Simulation summary

Formula & Symmetry & System & Functional & Remark & Result \\
\hline
orthorhombic Pd4P & Cmmm & partner: Cu(001), face: (0 1 0) & a learned potential, on a structure that it relaxed and DFT didn't & - & ML force field W_adh for the interface with Cu(001) (MLFF-optimised structure, not re-optimised by DFT) 3.61 J/m^2; Wad/W_coh with Cu(001) (MLIP energies and geometry, not DFT-relaxed) 0.95; γ_int with Cu(001) (MLIP energy and relaxation, not DFT-relaxed) -0.01 J/m^2 \\
hexagonal Al5C3N (0001) covered by cubic MgAl2O4 (111) & - & - & r2SCAN+rVV10 with HSE06 band edges & - & ΔEv (film relative to the substrate) -2.53 eV; ΔEc (film relative to the substrate) 2.44 eV \\
monoclinic HfTa5C4 & C2/m & - & r2SCAN meta-GGA & - & work of adhesion Wad on Cu(111) (r2SCAN) 2.39 J/m^2 \\
film of cubic ZnSe (100) on tetragonal SrWO4 (001) & - & - & r2SCAN+rVV10 & - & ideal work of separation (W_sep) 0.764 J/m^2; minimum atom–atom distance between film and substrate 2.18 Å; interface dipole 1.01 eV \\
bilayer NbMoS4 & - & - & r2SCAN+rVV10 & this method failed a lab check: work of separation & work of adhesion (Wad) 0.382 J/m^2 \\
R-3m LaCuO2(01-12) on Fd-3m Si(100) & - & - & r2SCAN+rVV10 & - & minimum atom–atom distance between film and substrate 1.72 Å \\
film of fcc Au (100) on cubic CdTe (100) & - & - & r2SCAN+rVV10 & this method failed a lab check: work of separation & ideal work of separation (W_sep) 1.37 J/m^2 \\
film of tetragonal CdZnTe2 (112) [zincblende (110)] on orthorhombic Rb2PtS2 (011) & - & - & r2SCAN+rVV10 & - & ideal work of separation (W_sep) 0.389 J/m^2; minimum atom–atom distance between film and substrate 2.50 Å; interface dipole 2.70 eV \\